Ir$_{4}$NbLa$_{2}$Ge$_{3}$ (P$\bar{4}$m2), point defect V$_{\mathrm{Ge}}$[0] (4-fold site), 30-atom cell, from the pure elements; DFT-r2SCAN; defect formation energy 3.29 eV
InTi$_{2}$N MAX phase (11$\bar{2}$0) surface, 7.6 Å film; r2SCAN+SOC; density of states within about 0.2 eV of the Fermi level 0.607 states/eV per atom
Ta$_{8}$Ti (100) surface (I4/mmm), 19.6 Å film; DFT-r2SCAN; surface energy 2.70 J/m2
Cu$_{3}$Ti$_{5}$ (Im$\bar{3}$m); DFT-HSE06; bulk modulus 127 GPa
ULi$_{2}$Br$_{6}$ (P$\bar{3}$1c); HISS (remark: not the ground state; doubtful); mean electron mass 6.24 m_e
Zn$_{4}$Hg$_{2}$S$_{3}$Se$_{3}$ (P1); DFT-HSE06; calculated widest gap near the Fermi level 1.419 eV; calculated gap between filled and empty levels 1.419 eV
ordered MgSe$_{0.5}$Te$_{0.5}$ (R$\bar{3}$m), point defect V$_{\mathrm{Se}}$[0], 52-atom cell; DFT-HSE06; calculated widest gap near the Fermi level 0.726 eV; calculated gap between filled and empty levels 0.726 eV
Ni$_{5}$Ta (100) surface (C2/m), 11.4 Å film; optB88-vdW (remark: doubtful); work function 4.49 eV
AlCuNiCo (F$\bar{4}$3m); DFT-PBEsol; density of states within about 0.4 eV of the Fermi level 0.943 states/eV per atom
Al$_{3}$Cr$_{2}$ (001) surface (P4$_{1}$32), 11.3 Å film; rev-vdW-DF2 (remark: doubtful: it includes the strain energy of another functional's geometry); surface energy 1.98 J/m2
Pd2AsTe (P-6m2); PET-MAD-S 1.6 (machine-learned potential) (remark: doubtful: it relaxed to a cell whose proportions differ from the given one's by over 8%); energy of formation -0.31 eV/atom
Nb$_{2}$Se (P4/nmm), two-dimensional (2D) nanosheet, 1 layer; rev-vdW-DF2; cleavage energy 0.50 J/m2
RbLiSe (P4/nmm), (100) surface, 11.4 Å film; vdW-DF-C09; ionization energy 3.80 eV
Ru$_{3}$Nb (I4/mmm); DFT-r2SCAN; lattice constant a 3.859 Å; lattice constant c 7.820 Å; density 11.30 g/cm³; mean distance to the nearest neighbour 2.729 Å; shortest distance between two atoms 2.729 Å
Ag2CrBr6 (R-3), sheet, 2 layers; DFT-HSE06 (remark: doubtful: the run may have ended in a false, metastable or unconverged electronic or spin state); net moment 0.22 μB/atom
V$_{3}$Te$_{2}$ (I4/mmm), point defect Se$_{\mathrm{Te}}$, 1 in 10; r2SCAN+D3(BJ); substitution energy -0.82 eV
Zn$_{3}$BeTe$_{4}$ (P$\bar{4}$3m); DFT-r2SCAN; bulk modulus 53 GPa
RuBa$_{2}$LiO$_{6}$ (Fm$\bar{3}$m), point defect Ag$_{\mathrm{Li}}$, 1 in 4; DFT-r2SCAN; lattice constant a 8.128 Å; mean distance from the doped site to its 6 nearest neighbours 2.157 Å; change in volume per atom 2.490 %
Fe5CoNi4 (P4/mmm), (110) surface, 5.2 Å film; HSE12s (remark: doubtful: it includes the strain energy of another functional's geometry); surface energy 1.27 J/m2
In$_{3}$K$_{2}$ (I4/mmm); PET-OMat-S (machine-learned potential); volume 38.2 Å³/atom
BiSc$_{5}$Se$_{4}$ (Immm), point defect V$_{\mathrm{Sc}}$[0] (site 3 of 3), 30-atom cell, from the pure elements; DFT-r2SCAN; defect formation energy 0.43 eV
Rh$_{3}$Ir$_{7}$ (010) surface (C2/m), 7.6 Å film; DFT-r2SCAN; surface energy 3.10 J/m2
Ge4C (C2/m), (110) surface, 7.2 Å film; DFT-PBEsol; surface energy 0.94 J/m2
Cu$_{3}$Mg$_{2}$P (P6$_{3}$/mmc), point defect C$_{\mathrm{P}}$, 1 in 6; DFT-HSE06 (remark: doubtful: it includes the strain energy of another functional's geometry); substitution energy 3.87 eV